Computed values

- monoclinic Hg2 Te3 Zn1 (#9): Stillinger-Weber (force field) bulk modulus K 46 GPa
- orthorhombic Si4 Ti1 V1 (#38): MACE-MPA-0 (machine-learned potential) bulk modulus K 126 GPa
- tetragonal Al2 Co1 Rh1 (#123): SevenNet-l3i5 (machine-learned potential) bulk modulus K 195 GPa
- trigonal As2 In6 P3 Sb1 (#156): PET-OMAD-S+D3(BJ) (machine-learned potential) bulk modulus K 61 GPa